HSE06 hybrid DFT predicts that MnCr2Ti3(PO4)6 (P1) has a maximum magnitude of the atomic-sphere moment μ(Mn) of 4.14 μ_B and a maximum magnitude of the atomic-sphere moment μ(Cr) of 3.28 μ_B.
r²SCAN+rVV10 gives C5H3AgO3 (P21/c) an electron band mass of 3.40 m_0.
r²SCAN+rVV10 predicts that ordered Cs₀.₂Rb₀.₈I (Immm, #71) has a cesium electric field gradient (V_zz) of 2.10 ×10²¹ V/m², an asymmetry parameter η of the Cs EFG tensor of 0.78, a Cs NQCC (absolute value) of 0.174 MHz and a frequency of the uppermost Cs NQR line of 0.035 MHz.
r²SCAN+rVV10 predicts that NaUCl4 (C2/m) has an energy above the ground-state hull of 110 meV per atom, a crystal binding energy relative to isolated atoms of 4.24 eV per atom, a mass per unit volume of 3.96 g/cm^3 and a formation energy per atom including spin-orbit coupling of -2.147 eV per atom.